DFT results

hexagonal Sc₂Te [P6₃mc] | MACE-MPA-0 (machine-learned potential) | bulk modulus 45 GPa
tetragonal In₂HgZn₃Y₆ [I4mm] | DFT-LDA (remark: doubtful: it includes the strain energy of another functional's geometry) | energy of mixing from Y3Zn2In and Y3Hg2In in the P4/mmm structure 3.423 meV/atom